DFT results

compound & symmetry & method & remark & result \\
\hline
Cu2InGaS4 & I-4 & r²SCAN with spin–orbit coupling & The undoped crystal's own electrons and holes change the coefficient by 10 μV/K or more up to 10¹⁹ per cm³ at 900 K, and the second set's often at heavier doping and lower temperature too. Those values hang on the gap, and on giving electrons and holes the same relaxation time. r2SCAN usually makes a gap too narrow. HSE06 gives these bands a gap of 1.67 eV & conductivity-to-relaxation-time ratio (undoped, a direction, 600 K) 0.0030 ×10¹⁸ per Ω m s; conductivity-to-relaxation-time ratio (undoped, a direction, 900 K) 0.072 ×10¹⁸ per Ω m s; ratio of c-axis electrical conductivity to relaxation time at 600 K without doping 0.0029 ×10¹⁸ per Ω m s; ratio of c-axis electrical conductivity to relaxation time at 900 K without doping 0.070 ×10¹⁸ per Ω m s \\
marcasite-type RuTe2 & Pnnm & HSE06 with spin–orbit coupling & - & conductivity-to-relaxation-time ratio (undoped, a direction, 600 K) 0.00056 ×10¹⁸ per Ω m s; conductivity-to-relaxation-time ratio (undoped, a direction, 900 K) 0.027 ×10¹⁸ per Ω m s; ratio of b-axis electrical conductivity to relaxation time at 600 K without doping 0.00037 ×10¹⁸ per Ω m s; ratio of b-axis electrical conductivity to relaxation time at 900 K without doping 0.019 ×10¹⁸ per Ω m s; ratio of c-axis electrical conductivity to relaxation time at 600 K without doping 0.00049 ×10¹⁸ per Ω m s; ratio of c-axis electrical conductivity to relaxation time at 900 K without doping 0.024 ×10¹⁸ per Ω m s \\